Calculated properties

Task: estimate the PBEsol result for Ca₃O₄Sr (space group Pm3̄m) (+3% biaxial strain parallel to (001)).
Answer: theoretical Eg^dir 3.006 eV

Q: What does LDA give for InSe₂V (space group P6̄m2) (sheared by +1.5% between the [0001] and [11̄00] axes)?
A: The density of states within about 0.2 eV of the Fermi energy is 0.559 states/eV per atom and the ⟨vF⟩ is 3.491 10⁵ m/s.